Calculated properties

Within HSE06 hybrid DFT, V substituting for Si in K2NiF4-type Ca2SiO4 (I4/mmm) (1 in 9) is found to have a computed maximum bandgap in the neighbourhood of the Fermi energy of 3.063 eV, a computed HOMO-LUMO energy gap ΔEHL of 3.063 eV, a total spin magnetic moment of the cell of 1 Bohr magnetons and a max. atomic spin moment ms of 0.825 Bohr magnetons. Within MACE-MPA-0 (machine-learned potential), Ca substituting for Yb in YbPdCu4 (F-43m) (1 in 4) is found to have a substitution energy E_sub of 0.90 eV. Within HSE06 hybrid DFT, the (100) surface plane of VNiSi (Pnma) (11.8 Å thick) is found to have a computed E_gap of 0.00 eV. The (010) surface plane of Sc3Cu (Immm) (9.5 Å thick) was studied in vdW-DF2, where its work function equals 3.60 eV.